Calculated properties

formula & space group & system & theory & remark & Li 1s BE shift referenced to the lithium-on-zinc defect with charge -1 [eV] \\
\hline
InGaZnO4 & P2/m & Li on Zn's site next to interstitial H, Ga and Zn ordered in rows, charge 0, atom: Li with 1 H at 1.82 Å and 5 O at 1.89 to 2.19 Å, part of the defect & HSE06 ΔSCF on r²SCAN geometries & such values missed their lab check, which had only other elements & 0.78 \\